DFT results

formula	system	functional	remark	energy of the transition state relative to the neutral passivated site alone and a hole at the valence edge of 4H-SiC [eV]	energy of the final state relative to the neutral passivated site alone and a hole at the valence edge of 4H-SiC [eV]
C dangling bond with three Si back bonds near the interface of SiO₂ on 4H-SiC{0001} polar faces	0.8 Å into the 4H-SiC from interface 2, the C face, (000-1), of 4H-SiC against SiO2, total charge +1, reaction: C-H → bare C + H in a nearby bond	r2SCAN	one path at one site in one model; the bonds that change differ from those named; the same calculation in HSE06 missed its lab check	3.41	2.47